First-principles data

Compound  System  Functional  Remark  Thermodynamic transition level ε(+3/+2) relative to the 4H-SiC valence band maximum [eV]
H at an O vacancy near the interface of SiO2 with the polar faces of 4H-SiC  5.0 Å into the amorphous SiO2 from interface 1, the Si face (0001) of 4H-SiC against SiO2  DFT-HSE06  one site in one model; a metastable level; the passivant doesn't stay bonded at the defect; its depth differs with its charge; this method missed its lab check  0.30